| compound | space group | case | functional | remark | ionization potential [eV] |
|---|---|---|---|---|---|
| ordered Mg0.4Cd0.6S0.2Se0.8 (11-20) surface | R3m | 6.3 Å film | DFT-LDA | - | 5.9 |
| ordered Rb0.5K1.5NaAs (11-20) surface | P3m1 | 10.6 Å film | DFT (PBEsol) | - | 2.8 |
| ZnBa2AsSb (010) surface | P2_1/m | 11.5 Å film | hybrid DFT (HSE06) | - | 3.9 |
| cesium strontium bromide (11-20) surface | R3c | 12.5 Å film | hybrid DFT (HSE06) | - | 7.3 |
| AgBGeO4 | I-4 | (100) surface, 4.9 Å film | DFT (PBEsol) | - | 5.4 |
| AgTlI2 | I4/mcm | (100) surface, 12.3 Å film | hybrid DFT (HSE06) | - | 6.6 |
| SnHf2S5Se | - | neutral Hf vacancy defect (next to 6 S) in a sheet, 27-atom cell | DFT-LDA | doubtful | 6.3 |
| BaSeS | Cmcm | two-dimensional crystal, 2 layers | rev-vdW-DF2 | - | 4.7 |